Calculated properties

| formula | system | functional | result |
|---|---|---|---|
| an isolated pair of neutral Ge and Ba atoms | lowest electronic state found, positive if the Ba end is positive | scalar-relativistic r2SCAN | dipole moment with the atoms 2.2 Å apart 7.63 D; dipole moment with the atoms 2.4 Å apart 6.55 D; dipole moment with the atoms 2.6 Å apart 7.80 D |
| gaseous WCp2 | - | ωB97X-D3(BJ) | dipole moment μ 0.37 D |
| neutral Se atom interacting with a neutral Ir atom in vacuum | μ < 0 if Ir is δ−, lowest-energy electronic solution found | scalar-relativistic r2SCAN | dipole moment with the atoms 0.35 Å apart -2.38 D; dipole moment with the atoms 0.4 Å apart -1.14 D; dipole moment with the atoms 0.45 Å apart -2.35 D; dipole moment with the atoms 0.5 Å apart -4.15 D; dipole moment with the atoms 0.6 Å apart -3.21 D; dipole moment with the atoms 0.7 Å apart -2.63 D |
| neutral S atom interacting with a neutral Sn atom in vacuum | μ < 0 if Sn is δ−, lowest-energy electronic solution found | scalar-relativistic r2SCAN | dipole moment with the atoms 0.6 Å apart -1.05 D; dipole moment with the atoms 0.7 Å apart 3.04 D; dipole moment with the atoms 0.8 Å apart 3.03 D; dipole moment with the atoms 0.9 Å apart 2.03 D; dipole moment with the atoms 1 Å apart 1.16 D; dipole moment with the atoms 1.1 Å apart 0.49 D |
| an isolated pair of neutral Ca and Lu atoms | lowest electronic state found, positive if the Lu end is positive | scalar-relativistic r2SCAN | dipole moment with the atoms 0.7 Å apart -0.57 D; dipole moment with the atoms 0.8 Å apart -0.26 D; dipole moment with the atoms 0.9 Å apart -1.15 D; dipole moment with the atoms 1 Å apart -0.51 D; dipole moment with the atoms 1.1 Å apart 0.04 D; dipole moment with the atoms 1.2 Å apart -0.26 D |
| neutral P atom interacting with a neutral Cd atom in vacuum | μ < 0 if Cd is δ−, lowest-energy electronic solution found | scalar-relativistic r2SCAN | dipole moment with the atoms 0.6 Å apart 1.20 D; dipole moment with the atoms 0.7 Å apart 0.64 D; dipole moment with the atoms 0.8 Å apart 1.64 D; dipole moment with the atoms 0.9 Å apart 1.48 D; dipole moment with the atoms 1 Å apart 0.03 D; dipole moment with the atoms 1.1 Å apart 0.44 D |
| gaseous SiF2(OtBu) | name: (tert-butoxo)difluorosilicon | ωB97M-V without VV10//ωB97X-D3(BJ) | μ 3.08 D |
| neutral C atom interacting with a neutral Sb atom in vacuum | μ < 0 if Sb is δ−, lowest-energy electronic solution found | scalar-relativistic r2SCAN | dipole moment with the atoms 1.1 Å apart 1.03 D; dipole moment with the atoms 1.2 Å apart 1.34 D; dipole moment with the atoms 1.3 Å apart 1.46 D; dipole moment with the atoms 1.4 Å apart 1.58 D; dipole moment with the atoms 1.5 Å apart 1.70 D; dipole moment with the atoms 1.6 Å apart 1.82 D |